Simulation summary

According to r2SCAN, Al₄Pt₃IrY₂ [P-4m2] has a N_4d(EF) of Y in states/(eV·Y atom) of 1.02, a N_5d(EF) of Ir in states/(eV·Ir atom) of 0.30, a N_5d(EF) of Pt in states/(eV·Pt atom) of 0.27 and a N_3p(EF) of Al in states/(eV·Al atom) of 0.59. According to r2SCAN, Al₂Zn₃Ca [Cmcm] has an unscreened Drude ħω_p of 4.23 eV, a smallest principal value of unscreened ħω_p of 2.73 eV, an energy of the lowest plasmon mode of 12.49 eV, a quasi-static Q_LSPR (−ε1/ε2) at 633 nm of 0.15, a solar absorptance αs (opaque) of 33 % and a fraction of daylight transmitted by a 10-nm-thick film of 10 %. According to r²SCAN+SOC, GaK₂I₃ [Immm] has a bandgap (r2SCAN, SOC included) of 3.01 eV. At the HSE06 level, KTbP4O12 [P21] (remark: 4f levels left out) shows a calculated lowest direct bandgap of 7.45 eV. At the r2SCAN level, Sn₂Pd₃Ca [C2/m] shows an average net Bader charge per Ca atom of 1.42 e, an average net Bader charge per Pd atom of -0.64 e and an average net Bader charge per Sn atom of 0.25 e. At the r2SCAN level, LaCm₃O₄Cl₄ [Amm2] shows a formation energy relative to the convex hull of 4 meV/atom, an E_coh of 5.98 eV per atom, a ρ of 8.13 g/cc, a net magnetic moment of 0.00 μB per formula unit and a formation energy per atom including spin-orbit coupling of -3.304 eV per atom. At the r²SCAN shifted to the HSE06 gap level, Cd2Ge3O8 [C2/m] shows an optical absorption edge at 1 μm⁻¹ (direct transitions only) of 4.33 eV, a calculated optical absorption onset relative to Eg of 0.74 eV, an optical absorption edge at 10 μm⁻¹ (direct transitions only) of 5.10 eV, a direct-transition absorption coefficient α(589 nm) of 0.00 per μm and an ideal solar conversion efficiency of a 0.5 micron thick PV cell without phonon-assisted absorption of 0.0 %. At the r2SCAN level, BiAuAg₆ [P-6m2] shows a N(EF) of 0.25 per eV per atom.